Q: What does PBEsol+D3 give for Li3ClIBr (Cc, no. 9) (remark: doubtful: it includes the strain energy of another functional's geometry)?
A: The ΔE_mix vs. Imm2 Li3ClI2 and Imm2 Li3ClBr2 is 1.586 meV atom⁻¹.